Simulation summary

Formula & Space group & Case & Functional & Remark & Result \\
\hline
Rb$_{3}$TlAt$_{4}$ & R$\bar{3}$m & - & DFT-HSE06 & - & theoretical minimum direct energy gap 3.46 eV \\
Y2Cu5Bi & Amm2 & - & DFT-r2SCAN & - & crystal density 7.57 g cm⁻³; energy relative to the most stable decomposition products 205 meV per atom; cohesive energy 3.97 eV per atom; Fermi-level density of states 0.37 per eV per atom \\
RuRhInSb4 & P4mm & - & r2SCAN+rVV10 & - & magnetic moment per atom 0.00 μB/atom \\
PbGe$_{2}$O$_{6}$ & Pbcn & - & DFT-r2SCAN & - & bulk modulus B 197 GPa \\
Ga$_{2}$TiS$_{5}$ & Pm & - & r2SCAN+rVV10 & - & formation energy -1.06 eV per atom \\
SrTh2H6 & P-3m1 & (01-12) surface & DFT-r2SCAN & - & specific surface energy 0.97 J/m^2 \\
SrW$_{2}$O$_{7}$ & P$\bar{1}$ & - & DFT-r2SCAN & - & theoretical minimum direct energy gap 1.07 eV \\
SmMnGaAlGe & P4/nmm & - & DFT-r2SCAN & 4f moments left out & maximum on-site magnetic moment 3.64 μB; magnetization 0.00 T; abs(P(E$_{F}$)) 0.00 %; energetic preference for ferromagnetism over the lowest-lying alternative ordering -95 meV per magnetic atom \\
BiPtS$_{3}$ & P2$_{1}$/m & - & r2SCAN+rVV10 & - & magnetic moment per atom 0.00 μB/atom \\
RbAgSnBi2 & P-3m1 & - & DFT-r2SCAN & - & volume per atom 35.5 Å3/atom \\
NaSrOsSiO$_{6}$ & F$\bar{4}$3m & - & DFT-HSE06 & - & formation energy -2.01 eV per atom \\
Cu$_{2}$GeO$_{4}$ & I4$_{1}$/a & - & r2SCAN+U+rVV10 & - & shear modulus 44 GPa; Young's modulus (Y) 119 GPa \\